1. freestanding (100)-oriented Hf0.5Zr0.5O2 thin film 3 cation layers thick, cut from the ferroelectric orthorhombic Pca2_1 phase, polar axis c, Hf and Zr in alternate planes, bare, faces named by its polarization as cut: one-shot HSE06 on r2SCAN+rVV10 orbitals and geometries (remark: not checked against measurements; the film left that phase as it relaxed, and what it became depends on the search; the k-mesh can miss a band edge) ionization potential E_vac − E_VBM at the positively polarized surface 8.34 eV, ionization potential (IP) of the negative polar face 8.34 eV, electron affinity of the positive polar surface 2.98 eV, electron affinity (negative polarization face) 2.98 eV, calculated band-gap energy (counting any surface states) 5.36 eV
2. freestanding (100)-oriented HfO2 thin film 4 cation layers thick, cut from the ferroelectric orthorhombic Pca2_1 phase, polar axis c, with 2 × (O replaced by 2 F) on each face per 25 Å² cell: HSE06 on r2SCAN+rVV10 geometries (remark: not checked against measurements; the k-mesh can miss a band edge) average ionization potential of the two surfaces 10.56 eV, electron affinity averaged over both surfaces 4.18 eV, calculated band-gap energy (counting any surface states) 6.38 eV